DFT results

orthorhombic Pt4PdLa (Cmmm) / PBEsol+DMFT / calculated VBM–CBM gap 0.00 eV